DFT results

| crystal | symmetry | case | measured | functional | remark | result |
|---|---|---|---|---|---|---|
| MgYGe | I4/mmm | - | - | r²SCAN | - | density of states within about 0.2 eV of the Fermi level 0.319 states/eV per atom |
| Sc2Fe4SiGeC2 | Amm2 | - | - | PBEsol+SOC | doubtful: it includes the strain energy of another functional's geometry | energy of mixing from ScFe2SiC and ScFe2GeC in the Cmcm structure -6.372 meV/atom |
| FeSi | Pm-3m | - | FeSi (P213): Debye temperature = 515 K (calorimetric) | PBEsol | - | Poisson's ratio (Hill average) 0.299; longitudinal speed of sound in a polycrystal 7.876 km/s; transverse speed of sound in a polycrystal 4.220 km/s; elastic Debye temperature 643.9 K |
| NbPt3 | - | (100) film, about 9 Å thick, with Pd for the outermost Pt | - | WC | - | density of states within about 0.2 eV of the Fermi level 0.779 states/eV per atom |
| ZrTi2Co6P6 | Fmmm | - | - | r²SCAN | - | volume 12.2 Å³ per atom |
| Ba4InO | I4_1/a | - | - | PBEsol | - | volume 42.0 Å³ per atom |
| Ta5S8 | C2/m | two-dimensional crystal, 2 layers thick | - | r2SCAN+D3(BJ) | doubtful | density of states within about 0.2 eV of the Fermi level 0.275 states/eV per atom |
| SrNi4SbAs2 | P4/mmm | H_{i}^× defect, 32-atom supercell, elemental reference states | - | SOGGA | doubtful: it includes the strain energy of another functional's geometry | formation energy 0.08 eV |
| NbNiAs(0 0 1) slab | Pnma | 7.2 Å thick film | - | r2SCAN+rVV10 | - | surface energy 2.14 J/m² |
| Ti3VO8 | Immm | - | - | HSE06 | - | largest spin moment on one atom 0.867 μB |
| WMn2Si | Fm-3m | - | - | PET-OMat-S (machine-learned potential) | - | formation energy -0.32 eV per atom |
| CeTi2O6 | P-31m | (10-11) surface, 13.0 Å film | - | r2SCAN+rVV10 | - | surface energy 1.02 J/m² |
| MAX-phase V2GaC | - | Nb_{Ga} defect, 1 of 8 replaced | - | LDA | - | density of states within about 0.4 eV of the Fermi level 0.574 states/eV per atom |
| CdZn6O7 | Imm2 | Cu_{Zn} defect (site 3 of 3), 1 of 12 replaced | - | r2SCAN+D4 | - | substitution energy 2.48 eV |
| CuSbSe | Pnma | neutral Sb vacancy, 24-atom cell, from the pure elements | - | PET-OMAD-S (machine-learned potential) | - | formation energy 1.08 eV |
| face-centered cubic Pd | - | Pt_{Pd} defect, 1 of 27 replaced | - | PBEsol | - | density of states within about 0.4 eV of the Fermi level 1.731 states/eV per atom |